## MgLaYAl (F-43m, cubic)
rev-vdW-DF2 results
theoretical energy gap: 0.00 eV

## Sn3TaC (Pm-3m)
r2SCAN+D3(BJ)+SOC results
theoretical energy gap: 0.00 eV

## Au2GeS3 (Cmc2_1, orthorhombic)
DD-RSH-CAM results
theoretical energy gap: 2.58 eV

## HgN2 (C2/m, monoclinic)
WC results
theoretical energy gap: 0.50 eV